Calculated properties

Task: estimate the DD-RSH-CAM result for Rb6OTe2 [P-3m1].
Answer: computed bandgap energy 3.48 eV

Task: estimate the vdW-DF result for AgSn2 [Fm-3m] (+1.6% equibiaxial strain in (111), other strain components zero).
Answer: lowest q = 0 optical phonon frequency ν_opt (minus sign if imaginary) 64.87 cm^-1

In the lab, unstrained BeS (F-43m) shows a band gap of 5.5 eV.
Task: estimate the SCAN0 result for wurtzite BeS (biaxial ε_∥ = +0.75%, (11-20) plane).
Answer: computed bandgap energy 5.53 eV

Task: estimate the PBEsol result for La2Pd2SnAs [P-6m2] (lattice parameters set to La2Pd2GeAs values).
Answer: average DOS within approximately ±0.2 eV of the Fermi level 0.483 states/eV per atom, directionally averaged bare plasma frequency 3.049 eV, Drude ħω_p (ab-plane component) 3.489 eV, ω_p ∥ c 1.885 eV, (ρλ)_avg over directions 23.95 10⁻¹⁶ Ω m² and basal-plane resistivity scaling figure of merit (ρ_0λ) 22.07 10⁻¹⁶ Ω m²

Q: What does r²SCAN give for KHBr2 [C2/c]?
A: The computed bandgap energy is 5.06 eV.

Q: What does PET-OMat-S (machine-learned potential) give for ZrSi2C3 [Imm2]?
A: The cell volume per atom is 12.3 Å³ per atom.

Q: What does r2SCAN+D3(BJ)+SOC give for In3Ga2P3Sb2 [R3m] (+1% uniaxial deformation along [1-100])?
A: The computed bandgap energy is 0.00 eV.

Q: What does PBEsol+SOC give for K3Ag3P2 [R-3m] (remark: doubtful: it includes the strain energy of another functional's geometry)?
A: The enthalpy of formation is -0.32 eV atom⁻¹.